First-principles data

PET-OMAD-S (machine-learned potential) predicts that Hg3 S1 Te2 (P3m1) (on the lattice of Cd3STe2) has a bulk modulus B of 48 GPa. SevenNet-0 (machine-learned potential) predicts that Ag4 Co3 Cu5 (P3m1) has a bulk modulus B of 113 GPa. SevenNet-l3i5 (machine-learned potential) gives Ba3Fe2PbO9 (P-3m1) (remark: not the ground state) a bulk modulus B of 116 GPa. GGA-PBEsol gives Ag1 C2 Ge1 Mo4 (P-6m2) a bulk modulus B of 212 GPa. rVV10 predicts that C$_{5}$H$_{4}$N$_{2}$O$_{3}$Te$_{2}$ (P-1) (remark: doubtful: the cell isn't fully relaxed) has a bulk modulus B of 17 GPa. r²SCAN gives In4 Ir1 Pt3 Sr2 (P-4m2) (on the lattice of Sr2IrPt3Al4) a bulk modulus B of 195 GPa. r²SCAN predicts that Cd3MgS2Te2 (R3m) has a bulk modulus B of 47 GPa. MACE-MPA-0 (machine-learned potential) gives Be1 Hg2 Se2 Te1 (P3m1) a bulk modulus B of 47 GPa. PET-OMat-S (machine-learned potential) gives Au2 Sn1 Sr1 Zn1 (C2) a bulk modulus B of 56 GPa. MACE-MPA-0 (machine-learned potential) gives Zr4C2AsSe (P-6m2) a bulk modulus B of 149 GPa. r²SCAN gives Ir3 La2 Mn1 P4 (P-4m2) a bulk modulus B of 169 GPa. GGA-PBEsol gives P1 Se1 U1 (P4/nmm) a bulk modulus B of 102 GPa.